| crystal | symmetry | case | method | remark | result |
|---|---|---|---|---|---|
| B4 ZnO | - | V_O–Si_Zn center | HSE06 | Si_Zn–v_O(+4) may not be converged | transition level above valence band (+4/+2) 1.39 eV; transition level below conduction band (+4/+2) 1.14 eV |
| In3GaN4 | Cm | In vacancy, site 2a at 0 0 0 | r2SCAN with HSE06 band edges | further charges may be stable | transition level above valence band (+3/+2) 0.70 eV; transition level below conduction band (+3/+2) 0.31 eV; transition level above valence band (+2/+1) 0.89 eV; transition level below conduction band (+2/+1) 0.12 eV; transition level above valence band (+1/0) 1.00 eV; transition level below conduction band (+1/0) 0.01 eV |
| maricite-type AgMgVO4 | - | point defect v_Mg | r2SCAN with HSE06 band edges | further charges may be stable | transition level above valence band (-1/-2) 1.09 eV; transition level below conduction band (-1/-2) 2.73 eV |
| tetragonal ordered Mg0.5Zn0.5S | #115 | point defect V_Mg | HSE06 | further charges may be stable | transition level above valence band (+4/+2) 0.08 eV; transition level below conduction band (+4/+2) 3.72 eV; transition level above valence band (+2/0) 1.00 eV; transition level below conduction band (+2/0) 2.81 eV; transition level above valence band (0/-2) 1.61 eV; transition level below conduction band (0/-2) 2.20 eV |
| Mg3P2 | Ia-3 | interstitial Li | HSE06 | - | transition level above valence band (+1/0) 2.20 eV; transition level below conduction band (+1/0) 0.04 eV |
| MgCdO2 | R-3m | O vacancy | HSE06 | further charges may be stable | transition level above valence band (+2/+1) 2.02 eV; transition level below conduction band (+2/+1) 0.92 eV; transition level above valence band (+1/0) 2.21 eV; transition level below conduction band (+1/0) 0.72 eV |
| LiPrO2 | P21/c | interstitial H | r2SCAN with HSE06 band edges | 4f levels left out | transition level above valence band (+1/-1) 3.26 eV; transition level below conduction band (+1/-1) 1.70 eV |
| orthorhombic CH10AlFN2O6P2 | #63 | point defect V_C | r2SCAN+rVV10 with HSE06 band edges | further charges may be stable | transition level above valence band (+2/0) 1.51 eV; transition level below conduction band (+2/0) 5.83 eV; transition level above valence band (0/-2) 5.89 eV; transition level below conduction band (0/-2) 1.45 eV |
| sphalerite ZnTe | - | point defect Zn_i | r2SCAN+rVV10 with HSE06 band edges | - | transition level above valence band (+2/+1) 0.94 eV; transition level below conduction band (+2/+1) 1.38 eV; transition level above valence band (+1/0) 1.19 eV; transition level below conduction band (+1/0) 1.13 eV |
| PbTeO3 | P41 | Te vacancy | HSE06 | further charges may be stable | transition level above valence band (+1/0) 1.66 eV; transition level below conduction band (+1/0) 2.16 eV; transition level above valence band (0/-2) 1.76 eV; transition level below conduction band (0/-2) 2.06 eV; transition level above valence band (-2/-4) 2.13 eV; transition level below conduction band (-2/-4) 1.69 eV |
| orthorhombic La3AlO6 | #36 | point defect V_O, on the 8b lattice site at 0.16, 0.01, 0.27 | r2SCAN with HSE06 band edges | - | transition level above valence band (-1/-2) 5.39 eV; transition level below conduction band (-1/-2) 0.41 eV |
| orthorhombic La3CuO2S3 | #62 | point defect F_O, 4c site (0.43, 0.25, 0.49) | HSE06 | - | transition level above valence band (+1/0) 1.80 eV; transition level below conduction band (+1/0) 0.03 eV |